Computed values

Calculations on Mg2Zn2Se3Te (Cm) with PBEsol yield a lowest zone-centre optic mode frequency (negative when imaginary) of 45.36 cm-1.
Calculations on KMnCl3 (P4/mbm) with PET-OMat-S (machine-learned potential) (remark: not the ground state) yield a lowest zone-centre optic mode frequency (negative when imaginary) of 31.83 cm-1.
With PBEsol, we obtain for Hf2AgZn2 (P4/mbm) a lowest zone-centre optic mode frequency (negative when imaginary) of 58.31 cm-1.
With PET-MAD-S 1.6 (machine-learned potential), we obtain for SrSnS2F (P4/nmm) a lowest zone-centre optic mode frequency (negative when imaginary) of 38.29 cm-1.
Calculations on BaPdBiSb (Cmcm) with PBEsol yield a lowest zone-centre optic mode frequency (negative when imaginary) of 40.75 cm-1.
Calculations on ZrTiAg (P4/nmm) with SevenNet-l3i5 (machine-learned potential) yield a lowest zone-centre optic mode frequency (negative when imaginary) of 74.28 cm-1.
With PET-MAD-S 1.6 (machine-learned potential), we obtain for Mg3RhAg2 (P4/mmm) a lowest zone-centre optic mode frequency (negative when imaginary) of 84.48 cm-1.
Calculations on Ag3Br2Cl2 (P-1) with PBEsol yield a lowest zone-centre optic mode frequency (negative when imaginary) of 35.34 cm-1.
With Stillinger-Weber (force field), we obtain for Cd5S2SeTe2 (Cm) a lowest zone-centre optic mode frequency (negative when imaginary) of 63.28 cm-1.
With PBEsol, we obtain for BaAg2InSe4 (I-42m) a lowest zone-centre optic mode frequency (negative when imaginary) of 20.86 cm-1.
Calculations on LaCuIn3 (I4mm) with PBEsol yield a lowest zone-centre optic mode frequency (negative when imaginary) of 50.10 cm-1.
With PET-OMat-S (machine-learned potential), we obtain for FeCo4Ga5 (P4/mmm) a lowest zone-centre optic mode frequency (negative when imaginary) of 75.44 cm-1.
With PBEsol, we obtain for CaNiO3 (I4/mcm) (remark: doubtful) a lowest zone-centre optic mode frequency (negative when imaginary) of -73.09 cm-1.
Calculations on CoPtNi3Al3 (P4mm) with PBEsol yield a lowest zone-centre optic mode frequency (negative when imaginary) of 94.77 cm-1.
Calculations on ordered Ta0.5Nb2.5W (I4/mmm) with PBEsol yield a lowest zone-centre optic mode frequency (negative when imaginary) of 101.3 cm-1.
Calculations on Ti4Fe (I4/m) with EAM (force field) yield a lowest zone-centre optic mode frequency (negative when imaginary) of 140.0 cm-1.